Simulation summary

- indium gallium zinc oxide in P2/m, monoclinic, Re incorporated on the Ga sublattice (Re_{Ga}), Ga and Zn ordered in rows, charge +3, spin 1/2, about Cs symmetry, nucleus: O with 1 Re at 1.79 Å, 1 Ga at 2.07 Å and 1 Zn at 2.22 Å, 1.79 Å from the atom with the most spin, mean of 2 alike: HSE06 hybrid DFT principal ¹⁷O hyperfine value (smallest in size) 3.18 MHz, principal ¹⁷O hyperfine value (middle in size) 5.26 MHz, principal ¹⁷O hyperfine value (largest in size) -14.3 MHz, core-polarization part of the isotropic ¹⁷O hyperfine coupling 1.96 MHz
- a-SiO2 with an OH site density of 4.1 sites/nm², reaction O-H* + Ru(PhEt)(Et-chd) → O-Ru(PhEt)(Et-chd·H)* (Ru(PhEt)(Et-chd) = (1-ethyl-1,4-cyclohexadiene)(ethylbenzene)ruthenium) at a full inhibitor layer of acetic acid (bound by AcOH + OH* → C2H3O2* + H2O; 3.4 per nm²), less one molecule per cell,, 1.45 nm² cell: r2SCAN+rVV10 (remark: a spectator ligand has slipped on or left its metal; an unconfirmed saddle; one patch of a glass that a learned potential made; the slab has a lower form) Bader charge of the reacting O atom at the transition state -1.55 e, Bader charge of the reacting H atom at the transition state 0.28 e, Bader charge of the reacting Ru atom at the transition state 0.85 e, Bader charge of the reacting C atom at the transition state -0.18 e